Compound & Symmetry & Method & Result \\
\hline
C$_{14}$H$_{18}$O$_4$ & P2$_1$, no. 4 & HSE06 hybrid DFT & calculated band gap 4.37 eV \\
Ni$_5$Ga$_2$Al & Cmmm, no. 65 & r2SCAN meta-GGA & plasma frequency 4.23 eV; rms Fermi velocity 4.21 ×10⁵ m/s; resistivity times mean free path 12.6 ×10⁻¹⁶ Ω m²; lowest plasma frequency 3.41 eV; highest plasma frequency 4.80 eV; resistivity times mean free path along best axis 10.3 ×10⁻¹⁶ Ω m² \\
Ca$_3$Pd$_3$Zn$_2$ & Cmcm, no. 63 & r2SCAN meta-GGA & interband ε2 (0.5 eV) 76; interband ε2 (0.75 eV) 56; interband ε2 (1 eV) 31; interband ε2 (1.25 eV) 27; interband ε2 (1.5 eV) 21; interband ε2 (2 eV) 11 \\
GdMgAu & P$\bar{6}$2m, no. 189 & r2SCAN meta-GGA & mean Bader basin volume (Gd) 20.0 Å³; mean Bader basin volume (Mg) 8.0 Å³; mean Bader basin volume (Au) 41.2 Å³ \\
Gd$_2$Ir$_2$Be & Immm, no. 71 & r2SCAN meta-GGA & quadrupole coupling size (Be) 0.954 MHz; highest NQR line (Be) 0.491 MHz \\
NpTe$_2$ & P4/nmm, no. 129 & r2SCAN+rVV10 & plasma frequency 4.42 eV; rms Fermi velocity 10.7 ×10⁵ m/s; resistivity times mean free path 28.5 ×10⁻¹⁶ Ω m²; lowest plasma frequency 0.74 eV; highest plasma frequency 5.39 eV; resistivity times mean free path along best axis 19.4 ×10⁻¹⁶ Ω m² \\
Mg$_6$ZrS$_8$ & Fm$\bar{3}$m, no. 225 & r2SCAN meta-GGA & volume 19.0 Å³ per atom \\
Ba$_6$Ag$_5$Ge & Immm, no. 71 & r2SCAN meta-GGA & interband ε2 (3 eV) 8.9; interband ε2 (5 eV) 5.0 \\
SiS2 & Pna21 & r2SCAN meta-GGA & bulk over shear modulus 1.23; longitudinal sound speed 5.14 km/s; transverse sound speed 3.21 km/s; mean sound speed 3.54 km/s; Debye temperature 375 K; minimum lattice thermal conductivity 0.82 W/(m K) \\
RbCu2TaSe4 & Ama2 & r2SCAN+rVV10 & electron effective mass 1.90 electron masses \\
Mg$_2$AgAu$_5$ & Pbam, no. 55 & r2SCAN meta-GGA & colour CIELAB (L*) 86; colour CIELAB (a*) 3; colour CIELAB (b*) 9; colour CIELAB (C*) 10 \\
ordered In$_{0.5}$Ga$_{0.5}$F$_3$ & R$\bar{3}$, no. 148 & r2SCAN meta-GGA & gap slope with pressure 44.8 meV/GPa; calculated gap slope with log volume -1.13 eV; calculated least direct gap slope with log volume -1.90 eV; hydrostatic bulk modulus 25.2 GPa \\
KAcZnS$_3$ & P2$_1$/m, no. 11 & r2SCAN+rVV10 shifted to the HSE06 gap & onset of direct absorption at 1 per μm 3.77 eV; calculated onset above band gap 0.17 eV; onset of direct absorption at 10 per μm 4.34 eV; direct absorption at 589 nm 0.00 per μm; efficiency of an ideal solar cell 0.5 μm thick by direct absorption 0.4 % \\
NbV$_2$Rh$_3$ & P4/mmm, no. 123 & r2SCAN meta-GGA & magnetic moment 0.00 μB per atom \\
YScS$_2$ & R$\bar{3}$m, no. 166 & HSE06 hybrid DFT & calculated band gap 0.00 eV \\
YHf$_2$ZrN$_4$ & Imma, no. 74 & r2SCAN meta-GGA & states at the Fermi level 0.25 per eV per atom \\